Simulation summary

* bismuth ruthenate(100) surface (space group No. 227), Bi (out of Bi2Ru2) termination above 3 O (out of 5 O) and O: r2SCAN work function 3.29 eV
* ordered Hf0.5Ti0.5O2 (space group No. 13), Ti-on-Hf antisite (TiHf): r2SCAN with HSE06 band edges unpaired electrons (charge +3) 1, unpaired electrons (charge +2) 0.00, unpaired electrons (charge 0) 0.00, unpaired electrons (charge -1) 1